{"formula": "Cu2Cr3GeS8", "sg": "R-3m", "xc": "r2SCAN meta-GGA", "net moment [μB per atom]": 0.0}
{"formula": "chromium titanium telluride Cr₂TiTe₄", "sg": "C2/m, monoclinic", "xc": "r²SCAN+rVV10", "net moment [μB per atom]": 1.1}